compound & space group & case & theory & net unpaired spin on all boron atoms combined [electrons] & net unpaired spin on all nitrogen atoms combined [electrons] & net unpaired spin on all silicon atoms combined [electrons] \\
\hline
h-boron nitride & P6$_{3}$/mmc & complex of a missing N atom and a Si-for-B substitution (v$_{N}$–Si$_{B}$), q = +1, S = 1/2, approximately C2 symmetry, experimental lattice & PBEsol on HSE06 geometries & 0.63 & 0.18 & 0.19 \\